Simulation summary

Calculations on AlGeO₃ (101̄0) [P3̄1m, No. 162] (4.2 Å thick layer) with WC (remark: doubtful: it includes the strain energy of another functional's geometry) yield an E_surf of 1.4 J m-2.

With r²SCAN+D4, we obtain for RaSb₂O₆ (112̄0) [P3̄1m, No. 162] (8.0 Å thick layer) an electron affinity of 4.4 eV.

Calculations on Ni₅Ir (101̄0) [P6̄2m, No. 189] (15.0 Å thick layer) with HSE03 yield a net spin moment of 0.9 Bohr magnetons per atom.

Calculations on Al₃PtCo₂ (110) [P4/mmm, No. 123] (7.9 Å thick layer) with HSE06 yield a net spin moment of 0.4 Bohr magnetons per atom.

With LDA, we obtain for Bi₂In₂SSeTe₄ [Cm, No. 8] (remark: doubtful: it includes the strain energy of another functional's geometry) a heat of formation of -0.3 eV per atom.

With PBEsol, we obtain for the Mn_Sc defect in Ni₃IrSc₂ [R3̄m, No. 166] (sublattice concentration 1/8) a ΔE_sub of 1.8 eV.

Calculations on the (001) surface of SrSeO₃ (strontium selenite) [P2₁/m, No. 11] (6.2 Å thick layer) with HSE06 yield a theoretical direct band gap of 5.667 eV.

Calculations on Bi₂PdY (100) [P4/nmm, No. 129] (6.9 Å thick layer) with BLYP (remark: doubtful: it includes the strain energy of another functional's geometry) yield an E_surf of 0.3 J m-2.

With vdW-DF-cx, we obtain for the (110) surface of Ba2PN3 [Cmcm] (5.5 Å film) an electron affinity of 2.2 eV.

With SevenNet-0 (machine-learned potential), we obtain for SrSO₂ [Aea2, No. 41] (remark: doubtful: the cell and its end members may not have kept one structure) an alloy formation enthalpy from the Aea2 parent compounds SrS₃ and SrO₃ of -560.8 meV per atom.

Calculations on the Ge_Si defect in thortveitite-type lutetium disilicate (sublattice concentration 1/8) with HSE06 yield a length of lattice vector a of 6.776 Å, a unit-cell parameter b of 8.893 Å, a lattice constant c of 4.761 Å, a mean distance between the dopant and its 4 nearest neighbours of 1.734 Å and an atomic volume change ΔΩ/Ω_0 of 1.008 %.

With PBEsol, we obtain for Zn substituting for Cd (site 2 of 3) in Cd3PCl3 [Pm] (1 in 12) a ΔE_sub of -0.2 eV.

With r²SCAN+D3(BJ), we obtain for Ta substituting for Sn (next to 6 Se) in HfSnS2Se2 [P3m1] (1 in 8) a length of lattice vector a of 3.720 Å, a lattice constant c of 24.24 Å, a mean distance between the dopant and its 6 nearest neighbours of 2.594 Å and an atomic volume change ΔΩ/Ω_0 of -0.457 %.

Calculations on ScKS₂ (112̄0) [R3̄m, No. 166] (5.7 Å thick layer) with HSE06 yield an IP of 4.9 eV.

Calculations on the Zn_W defect in wolframite-type magnesium tungsten oxide (sublattice concentration 1/4) with HSE06 yield a length of lattice vector a of 4.649 Å, a unit-cell parameter b of 5.714 Å, a lattice constant c of 5.053 Å, a mean distance between the dopant and its 6 nearest neighbours of 2.038 Å and an atomic volume change ΔΩ/Ω_0 of 2.340 %.

With r²SCAN+SOC, we obtain for a neutral vanadium-on-P antisite (9-fold site) in V₆HfP₄ [P6̄m2, No. 187] (supercell of 33 atoms) (remark: doubtful: the average over energy may be far from the value at the Fermi level itself, and can even change the other way) a DOS near E_F (about ±0.4 eV) of 0.836 states/eV per atom.

With r²SCAN+D4, we obtain for NaO2 [Pa-3] a theoretical VBM–CBM gap of 0.0 eV.

With r2SCAN, we obtain for the Al_Ga defect in GaMg₂Ba₂ [P1̄, No. 2] (sublattice concentration 1/6) a DOS near E_F (about ±0.4 eV) of 0.629 states/eV per atom.

With HISS, we obtain for the neutral V_Ga defect in GaIn₃Se₄ [R3m, No. 160] (supercell of 32 atoms) a theoretical width of the largest electronic gap close to E_F of 0.493 eV and a theoretical energy gap between occupied and unoccupied states of 0.000 eV.

With PBEsol, we obtain for Ga₃In₂N₃As₂ [Cm, No. 8] (remark: without LO-TO splitting) a maximum zone-center phonon frequency (no LO-TO splitting) of 587 cm^-1.

Calculations on Pd₁₁Mn [Immm, No. 71] with r2SCAN (remark: not the ground state) yield a DOS near E_F (about ±0.4 eV) of 1.124 states/eV per atom, a spin polarisation of the electronic states near the Fermi level of -23.69 % and a largest atomic spin magnetic moment of 4.269 μ_B.

Calculations on Mo substituting for Lu in M'-LuTaO4 [P2/c] (1 in 4) with vdW-DF2 yield a M_tot per cell of 3 μ_B and a largest atomic spin magnetic moment of 2.339 μ_B.

Calculations on the neutral V_Zn defect (5-fold site) in Zn₃PtSr₂Ge₄ [P4̄m2, No. 115] (pure-element reservoirs, 30-atom supercell) with HSE06 (remark: doubtful: it includes the strain energy of another functional's geometry) yield an energy of formation of 0.7 eV.

Calculations on the neutral V_Ga defect (6-fold site) in Ga₃In₃S₈ [Imm2, No. 44] (supercell of 28 atoms) with PBEsol yield a DOS near E_F (about ±0.4 eV) of 0.108 states/eV per atom.

Calculations on Ga₃N₂P [P3m1, No. 156] with PBEsol yield a volume per atom of 14 Å^3/atom.

With PBEsol, we obtain for W₂ULaB₈ [Amm2, No. 38] a mean La–neighbor distance (18 nearest neighbors) of 2.879 Å.

Calculations on Sn₂Mn₃ [R3̄m, No. 166] with r2SCAN (remark: not the ground state) yield a net spin moment of 2.1 Bohr magnetons per atom.

With r2SCAN, we obtain for BiInS₂ [R3̄m, No. 166] a volume per atom of 26 Å^3/atom.

Calculations on AlNiCoTa (110) [F4̄3m, No. 216] (6.3 Å thick layer) with HISS yield a theoretical VBM–CBM gap of 0.0 eV.

Calculations on Be12Pd [I4/mmm] with v2-sregTM yield a DOS near E_F (about ±0.4 eV) of 0.162 states/eV per atom.

Calculations on a (111)-oriented film of RhSr₂ (approx. thickness 8 Å, La instead of the outermost Sr) with HSE06 yield a theoretical VBM–CBM gap of 0.0 eV.

Calculations on La₆C₂N (010) [C2/m, No. 12] (5.5 Å thick layer) with HSE06 yield a DOS near E_F (about ±0.2 eV) of 0.866 states/eV per atom.